DFT results

Within r2SCAN meta-GGA, ScMgAl2B2C2 in P3m1 is found to have a formation energy of -0.36 eV/atom.